r²SCAN with HSE06's shift gives non-crystalline Ge₀.₁₄As₀.₁₇Te₀.₁₂Se₀.₅₇ (remark: a learned potential made the glass) a refractive index at a wavelength of 1550 nm of 2.853.
r²SCAN with HSE06's shift predicts that amorphous Zn46Sn23Ge17W14 oxide (remark: a learned potential made the glass) has a calculated optical band gap (Tauc) of 3.47 eV and a refractive index at a wavelength of 633 nm of 1.978.
DFT-r2SCAN predicts that non-crystalline SiAlBOxNy (Si:Al:B = 66:22:12, O:N = 58:42) (remark: a learned potential made the glass) has a DC dielectric constant of 6.23.
DFT-r2SCAN predicts that amorphous Hf57Zr32La11 oxide (remark: a learned potential made the glass) has a DC dielectric constant of 21.3.
DFT-r2SCAN gives non-crystalline La₀.₄₁Ti₀.₃₂Hf₀.₂₇O₁.₇₉₅ (remark: a learned potential made the glass) a DC dielectric constant of 22.7.
r²SCAN with HSE06's shift gives non-crystalline Si₀.₈₅Y₀.₁₅O₁.₉₂₅ (remark: a learned potential made the glass) a calculated optical band gap (Tauc) of 6.73 eV and a refractive index at a wavelength of 633 nm of 1.549.
r²SCAN with HSE06's shift gives non-crystalline Y₀.₈Ti₀.₂O₁.₆ (remark: a learned potential made the glass) a calculated optical band gap (Tauc) of 4.62 eV and a refractive index at a wavelength of 633 nm of 2.075.
r²SCAN with HSE06's shift gives non-crystalline Ta₀.₄₅Ti₀.₃₇Hf₀.₁₈O₂.₂₂₅ (remark: a learned potential made the glass) a calculated optical band gap (Tauc) of 4.38 eV and a refractive index at a wavelength of 633 nm of 2.197.